According to DFT-LDA, ordered SnSe0.5Te0.5 (100) (space group #12) (t_film = 14.2 Å) has a surface energy γ of 0.41 J/m^2.
According to PBE+D3(BJ), As substituting for S (next to 3 Ti) in ZrTiS2Se2 (space group P3m1) (1 in 8) (remark: doubtful) has a substitution energy E_sub of 2.00 eV.
According to GGA-PBEsol, ordered Cs0.5K0.5TlO (space group #2) has a low-frequency dielectric constant of 10.8.
According to GGA-PBE, a Sc-on-Zr substitution in HfZrNbN3 (space group #5) (1 in every 5 substituted) has a substitution energy E_sub of -0.65 eV.